DFT results

Compound  Case  Method  Remark  Result
HF2⁻-mediated Si–O bond scission in the SiO2 model cluster Si(OH)3-OSiH3 in water  associative pathway, 3 additional explicit waters, etchant concentration 1 mol/L  r²SCAN-D4/SMD//B3LYP-D4  this method missed its lab check  reactant-complex free energy at 25 °C, referenced to the free reactants 1.5 kJ/mol; ΔG at 25 °C from the separated reactants to the first transition state (Si–F bond formation with hydrogen transfer) 34.6 kJ/mol; Gibbs free energy of the intermediate (adduct) relative to the separated reactants at 25 °C 24.8 kJ/mol; Gibbs free energy of TS2 (Si–O bond cleavage with H transfer) relative to the separated reactants at 25 °C 34.9 kJ/mol; product-complex free energy at 25 °C, referenced to the free reactants -4.6 kJ/mol
gas-phase dissociation Hf(NH2)2(NMe2)2 → Hf(NH2)(NMe2)2 + NH2  -  B2GP-PLYP-D3(BJ)//ωB97X-D3(BJ)  not checked against measurements  bond dissociation energy at 0 K 4.59 eV